Computed values

Within mBJ, Cd₅HgS₆ in Pm is found to have a calculated maximum gap around the Fermi energy of 2.089 eV and a calculated energy gap between occupied and unoccupied states of 2.089 eV.
Within PBE+D3(BJ), the Bi_Zr defect in HfS₆SnZr in P3m1 (1 in 4) (remark: doubtful) is found to have a total spin moment m_s of the cell of 0.226 Bohr magnetons and a largest single-site spin moment (m_max) of 0.022 Bohr magnetons.
A (110) surface slab of HgTe (about 7 Å thick, with S for the outermost Te) was studied in LDA, where its E_vac − E_VBM equals 5.83 eV.
The (11-20) surface of NaMoO2 in R-3m (7.1 Å film) was studied in PBEsol, where its work function Φ equals 2.48 eV.
Within LDA, a sheet of GeIn2Te4 is found to have a mean density of states in a window of roughly ±0.4 eV centred on E_F of 0.297 states/eV per atom.
Within r2SCAN+D3(BJ)-ATM, Nb₅O₁₅Ta in P1 (remark: doubtful: it includes the strain energy of another functional's geometry) is found to have a formation energy per atom of -2.87 eV atom⁻¹.
The Hᵢ⁰ defect in PdPtSe₄ in P2/m (24-atom cell) was studied in rVV10, where its mean density of states in a window of roughly ±0.4 eV centred on E_F equals 0.387 states/eV per atom.
Within PBE, Ga5AlAs6 in Cm is found to have a cell volume per atom of 23.9 Å³ per atom.
Within SevenNet-l3i5 (machine-learned potential), chalcopyrite CuGaSe₂ in I4̄2d is found to have a formation energy per atom of -0.48 eV atom⁻¹. Measurements on it find a formation enthalpy of -316.6 kJ/mol.
A (001) surface slab of C₂La (about 13 Å thick) was studied in PBEsol, where its calculated electronic band gap equals 0.00 eV.
The (100) face of LiNiO₂ in C2/m (4.8 Å film) was studied in PBE, where its E_vac − E_VBM equals 6.63 eV.
Within PET-OMat-S+D3(BJ) (machine-learned potential), Sb₄SeTe₅ in P2/m (remark: without LO-TO splitting) is found to have a maximum zone-center phonon frequency (no LO-TO splitting) of 172 cm⁻¹.